Computed values

UH2O4 (space group Cmce), +3% biaxial strain in the (100) plane
functional: TASK
electron effective mass m*: 5.02 m_0